Cd1 P1 S1 Sc1 [#160], on the lattice of CdInPS by HSE06 → average nearest-neighbor distance 2.504 Å, ⟨dNN⟩ (Sc site, 4-fold coordination) 2.525 Å
Cs2CaMn2Te4 [C2/m], +2.4% biaxial strain in the (010) plane, other dimensions held by r²SCAN → average nearest-neighbor distance 3.042 Å, shortest bond length from Te to its first coordination sphere 2.701 Å, largest Te–ligand distance in the first coordination shell 2.808 Å